Computed values

1. monoclinic ZrO2, carbon dopant on an oxygen site, at the O site with 3 Zr neighbors (average distance 2.09 Å), spin moment 1 μB in the +1 charge state and 0 μB in the 0 charge state, with the 0 charge state in a metastable structure: r²SCAN (remark: one charge is never the lowest (negative U); such values missed their lab check) relaxation energy (charge +1, from the geometry of charge 0) 1.01 eV, Huang Rhys factor (charge +1, from the geometry of charge 0) 21, effective phonon energy (charge +1, along the +1/0 configuration coordinate) 42 meV, relaxation energy (charge 0, from the geometry of charge +1) 0.95 eV, Huang Rhys factor (charge 0, from the geometry of charge +1) 19, effective phonon energy (charge 0, along the +1/0 configuration coordinate) 41 meV
2. bixbyite In2O3, rhenium dopant on an indium site, at the In site with 6 O neighbors (average distance 2.18 Å), spin moment 2 μB in the +2 charge state and 3 μB in the +1 charge state, with the +2 charge state in a metastable structure: HISS (remark: such values missed their lab check) relaxation energy (charge +2, from the geometry of charge +1) 1.03 eV, Huang Rhys factor (charge +2, from the geometry of charge +1) 20, effective phonon energy (charge +2, along the +2/+1 configuration coordinate) 49 meV, relaxation energy (charge +1, from the geometry of charge +2) 1.07 eV, Huang Rhys factor (charge +1, from the geometry of charge +2) 21, effective phonon energy (charge +1, along the +2/+1 configuration coordinate) 48 meV